Calculated properties

CdZn3Te4 (P3m1, No. 156), (0001) biaxial strain, ε = +1.2% | CHGNet 0.3.0 (machine-learned potential) | mean atomic volume 31.4 Å³/atom
Co3Ni2Si10 (C2/m), -2% uniaxial strain along [001] | PET-OMat-S (machine-learned potential) | mean atomic volume 12.8 Å³/atom
LiSbSe2 (I41/amd), +1.5% biaxial strain in the (100) plane | GGA-PBE | mean atomic volume 24.0 Å³/atom
Hg2ClI (I4mm, No. 107) | rev-vdW-DF2 | mean atomic volume 32.6 Å³/atom
InAlPSb (Pmm2, No. 25) | GGA-PBEsol | mean atomic volume 21.6 Å³/atom
Ag3NaCl2Br2 (R-3m, No. 166), P = 1 GPa | MACE-MPA-0 (machine-learned potential) | mean atomic volume 23.2 Å³/atom
HfMoC2 (R-3m, No. 166) | PET-OMat-S (machine-learned potential) | mean atomic volume 11.3 Å³/atom
Ho2NiS4 (Pnma) | GGA-PBE | mean atomic volume 20.2 Å³/atom